compound  space group  functional  result
SrTi(PO4)2  C2/m  DFT (r2SCAN)  Ti 3d orbital occupancy per atom 1.9; normalized first moment of the occupied Ti 3d projected density of states about the VBM -3.94 eV; P 3p orbital occupancy per atom 1.0; normalized first moment of the occupied P 3p projected density of states about the VBM -4.96 eV; O 2p orbital occupancy per atom 5.0; normalized first moment of the occupied O 2p projected density of states about the VBM -2.73 eV
La3PdGe3  Imm2  DFT (r2SCAN)  La 5d orbital occupancy per atom 2.1; DOS-weighted average of E − E$_{F}$ over occupied La 5d states -2.00 eV; La 4f orbital occupancy per atom 0.2; DOS-weighted average of E − E$_{F}$ over occupied La 4f states -1.52 eV; Pd 4d orbital occupancy per atom 9.2; DOS-weighted average of E − E$_{F}$ over occupied Pd 4d states -3.45 eV
RbGaHfBr6  P-31c  r2SCAN+rVV10  Br 4p orbital occupancy per atom 5.4; normalized first moment of the occupied Br 4p projected density of states about the VBM -2.23 eV
U₂LiCs₃Te₆  #12  r2SCAN+rVV10  Cs 5p orbital occupancy per atom 6.0; DOS-weighted average of E − E$_{F}$ over occupied Cs 5p states -9.26 eV; U 6d orbital occupancy per atom 2.4; U 5f orbital occupancy per atom 2.9; DOS-weighted average of E − E$_{F}$ over occupied U 5f states -0.83 eV; Te 5s orbital occupancy per atom 1.7
Rh$_{3}$MnLa$_{2}$Ge$_{4}$  P$\bar{4}$m2  DFT (r2SCAN)  Rh 4d orbital occupancy per atom 8.4; DOS-weighted average of E − E$_{F}$ over occupied Rh 4d states -2.60 eV; Ge 4s orbital occupancy per atom 1.4; DOS-weighted average of E − E$_{F}$ over occupied Ge 4s states -8.93 eV; Ge 4p orbital occupancy per atom 2.8; DOS-weighted average of E − E$_{F}$ over occupied Ge 4p states -3.13 eV
PtNiBa$_{2}$N  P4/mmm  DFT (r2SCAN)  Ba 5p orbital occupancy per atom 6.0; DOS-weighted average of E − E$_{F}$ over occupied Ba 5p states -13.33 eV; Ni 3d orbital occupancy per atom 8.6; DOS-weighted average of E − E$_{F}$ over occupied Ni 3d states -2.17 eV; Pt 5d orbital occupancy per atom 9.5; DOS-weighted average of E − E$_{F}$ over occupied Pt 5d states -2.04 eV
Ni$_{2}$Ti$_{6}$N  C2/m  DFT (r2SCAN)  Ti 3d orbital occupancy per atom 2.9; DOS-weighted average of E − E$_{F}$ over occupied Ti 3d states -1.66 eV; Ni 3d orbital occupancy per atom 8.8; DOS-weighted average of E − E$_{F}$ over occupied Ni 3d states -2.69 eV; N 2p orbital occupancy per atom 4.2; DOS-weighted average of E − E$_{F}$ over occupied N 2p states -5.33 eV
Pt9ZnIn2  P4/mmm  DFT (r2SCAN)  Pt 5d orbital occupancy per atom 9.0; DOS-weighted average of E − E$_{F}$ over occupied Pt 5d states -3.18 eV; Zn 3d orbital occupancy per atom 10; DOS-weighted average of E − E$_{F}$ over occupied Zn 3d states -7.03 eV; In 5s orbital occupancy per atom 1.1; DOS-weighted average of E − E$_{F}$ over occupied In 5s states -6.47 eV
Y2NiIrGa4  Amm2  DFT (r2SCAN)  Y 4d orbital occupancy per atom 2.1; DOS-weighted average of E − E$_{F}$ over occupied Y 4d states -2.55 eV; Ni 3d orbital occupancy per atom 8.8; DOS-weighted average of E − E$_{F}$ over occupied Ni 3d states -1.84 eV; Ir 5d orbital occupancy per atom 8.0; DOS-weighted average of E − E$_{F}$ over occupied Ir 5d states -2.78 eV
C$_{4}$H$_{20}$N$_{4}$O$_{6}$P$_{2}$Zn  P2$_{1}$/c  r2SCAN+rVV10  N 2p orbital occupancy per atom 4.0; normalized first moment of the occupied N 2p projected density of states about the VBM -5.20 eV; H 1s orbital occupancy per atom 0.5; normalized first moment of the occupied H 1s projected density of states about the VBM -6.16 eV; Zn 3d orbital occupancy per atom 10; normalized first moment of the occupied Zn 3d projected density of states about the VBM -4.43 eV
UCr$_{2}$Na$_{2}$S$_{6}$  C2/m  DFT (r2SCAN)  Cr 3d orbital occupancy per atom 4.7; normalized first moment of the occupied Cr 3d projected density of states about the VBM -2.84 eV; U 6d orbital occupancy per atom 2.4; U 5f orbital occupancy per atom 2.9; normalized first moment of the occupied U 5f projected density of states about the VBM -0.88 eV; S 3p orbital occupancy per atom 4.7
PuRb$_{2}$Cs$_{3}$F$_{9}$  P$\bar{3}$m1  r2SCAN+U  Cs 5p orbital occupancy per atom 5.9; normalized first moment of the occupied Cs 5p projected density of states about the VBM -6.08 eV; Rb 4p orbital occupancy per atom 6.0; normalized first moment of the occupied Rb 4p projected density of states about the VBM -7.67 eV; Pu 6d orbital occupancy per atom 1.2; normalized first moment of the occupied Pu 6d projected density of states about the VBM -3.69 eV